First-principles data

monoclinic CrGaO₃ in C2/c by r2SCAN+U (remark: without scattering by spins) => κ_L along a at 600 K (BTE, r2SCAN+U) 9.75 W/(m K), κ_lat,b (600 K, BTE, r²SCAN+U) 12.27 W/(m K), c-axis lattice thermal conductivity at 600 K from the Boltzmann transport equation with r2SCAN+U 16.04 W/(m K), r2SCAN+U Boltzmann-transport lattice thermal conductivity κ_l along the highest-κ direction at 600 K 16.18 W/(m K), average lattice thermal conductivity of the isotopically pure crystal at 600 K (BTE, r2SCAN+U) 12.81 W/(m K)
Ni4Ta2O9 in P-3c1 by r2SCAN+U (remark: without scattering by spins) => κ_L along a at 600 K (BTE, r2SCAN+U) 4.04 W/(m K), κ_lat,b (600 K, BTE, r²SCAN+U) 4.04 W/(m K), c-axis lattice thermal conductivity at 600 K from the Boltzmann transport equation with r2SCAN+U 3.87 W/(m K), r2SCAN+U Boltzmann-transport lattice thermal conductivity κ_l along the highest-κ direction at 600 K 4.04 W/(m K), average lattice thermal conductivity of the isotopically pure crystal at 600 K (BTE, r2SCAN+U) 4.00 W/(m K)
MgVO3 in Cmcm by r2SCAN+U (remark: without scattering by spins) => κ_L along a at 600 K (BTE, r2SCAN+U) 5.90 W/(m K), κ_lat,b (600 K, BTE, r²SCAN+U) 4.46 W/(m K), c-axis lattice thermal conductivity at 600 K from the Boltzmann transport equation with r2SCAN+U 6.54 W/(m K), r2SCAN+U Boltzmann-transport lattice thermal conductivity κ_l along the highest-κ direction at 600 K 6.54 W/(m K), average lattice thermal conductivity of the isotopically pure crystal at 600 K (BTE, r2SCAN+U) 5.65 W/(m K)
orthorhombic perovskite FeO₃Sm by r2SCAN+U (remark: without scattering by spins) => κ_L along a at 600 K (BTE, r2SCAN+U) 2.92 W/(m K), κ_lat,b (600 K, BTE, r²SCAN+U) 3.34 W/(m K), c-axis lattice thermal conductivity at 600 K from the Boltzmann transport equation with r2SCAN+U 3.25 W/(m K), r2SCAN+U Boltzmann-transport lattice thermal conductivity κ_l along the highest-κ direction at 600 K 3.34 W/(m K), average lattice thermal conductivity of the isotopically pure crystal at 600 K (BTE, r2SCAN+U) 3.19 W/(m K)